Calculated properties

formula; space group; system; method; remark; result
Si0.25Ge0.75(001)-2×1 (clean); -; band of the wag of AsH2 bonded to Si (one mode per cell) at the reacting site after the step AsH3(g) → AsH2* + H* (at the two atoms of one dimer (bare Si and bare Si)), 2.5 nm² cell; r²SCAN+rVV10; the product may have lower forms; "harmonic frequency ω 591 cm^-1; harmonic vibrational frequency upon H-to-D isotopic substitution 440 cm^-1"
2H-tungsten disulfide; No. 194; vacancy-C pair (V_S–C_S), 2H polytype, at the measured lattice, charge -1, Cs but nearly C3v symmetry, local vibrational mode: the 2nd highest of 3, mainly a stretch of W-C; r²SCAN; -; "harmonic frequency ω 771 cm^-1; harmonic frequency with ¹³C substituted for ¹²C at the defect C atom 742 cm^-1"
Si0.5Ge0.5(100) dimer row with OH on Si and H on Ge in every dimer, alternating side to side; -; band of the torsion of OH bonded to Si (2 modes per cell) at the reacting site after the step O-H* + MoO2Cl2 → O-MoO2Cl* + HCl, 1.2 nm² cell; PBEsol; "one random arrangement of the alloy; the product may have lower forms"; intensity-weighted harmonic frequency ΣI_iω_i/ΣI_i 469 cm^-1
OH-terminated amorphous InGaZnO4 (6.9 OH nm⁻²); -; "band of the torsion of OH bonded to Si (one mode per cell) at the reacting site after the step O-Si(SiCl3)Cl2* + H2O → O-Si(SiCl3)Cl(OH)* + HCl (earlier: Si2Cl6 binds at O-H and loses Cl as HCl; SiCl3 = trichlorosilyl), 1.2 nm² cell"; PBEsol; "such values missed their lab check in r2SCAN+rVV10; one small patch, and a learned potential made the glass; another conformer than in r2SCAN+rVV10; the product may have lower forms"; harmonic frequency ω 878 cm^-1